First-principles data

r²SCAN run on ordered ZnSe0.25Te0.75 in P-43m, cubic, substitutional aluminum on the zinc site, sublattice concentration 1/16 finished: a = 6.025 Å, average distance from the impurity site to the 4 nearest atoms = 2.610 Å, volume change per atom = 1.073 %